Computed values

Within GGA-PBEsol, Al4PAs2Sb (Pm, No. 6) is found to have a computed bandgap energy of 0.61 eV.